Computed values

1. a free-standing (001) film of 6 cation layers cut from antipolar orthorhombic (Pbca) HfO2, indexed on a 10.0 × 5.2 × 5.0 Å cell, bare, doped with 2 La for Hf and 1 O vacancy per 52 Å² cell, dopants in the middle layers: r²SCAN+rVV10 (remark: not checked against measurements) ECN_av(La) 5.15, mean lanthanum bond length ⟨d⟩ 2.337 Å, mean Bader charge q_B of lanthanum 2.12 e, nearest-neighbor La–La distance 3.53 Å, min. V_O–La spacing 2.20 Å, mean bond-vector change far from the dopant atoms 0.06 Å
2. m-ZrO2 (001) slab in vacuum (P21/c, 6 cation layers), (2×1) slab cell, clean, 2 La-for-Zr substitution and 1 V_O per 54 Å² surface unit cell, dopants in the surface cation plane: r²SCAN+rVV10 (remark: not checked against measurements; includes a lasting rearrangement of the host) ECN_av(La) 4.55, mean lanthanum bond length ⟨d⟩ 2.358 Å, mean Bader charge q_B of lanthanum 2.15 e, nearest-neighbor La–La distance 4.63 Å, min. V_O–La spacing 2.27 Å, mean bond-vector change far from the dopant atoms 0.05 Å
3. a free-standing (10-10) film of 6 cation layers cut from wurtzite (P63mc) AlN, 3×2 cell, bare, doped with 1 La for Al per 92 Å² cell, dopants in the middle layers: r²SCAN+rVV10 (remark: not checked against measurements) ECN_av(La) 4.0, mean lanthanum bond length ⟨d⟩ 2.284 Å, mean Bader charge q_B of lanthanum 1.79 e, mean bond-vector change far from the dopant atoms 0.02 Å